Calculations on Zr2Mo3Ni (space group R-3m) with EAM (force field) (remark: doubtful: it relaxed to a cell whose proportions differ from the given one's by over 8%) yield a G_H of 74.22 GPa, a polycrystalline Young's modulus (Hill) of 197.1 GPa, an elastic stiffness c11 of 278.1 GPa, an elastic stiffness c12 of 132.2 GPa, an elastic stiffness c13 of 146.5 GPa and an elastic stiffness c33 of 311.9 GPa.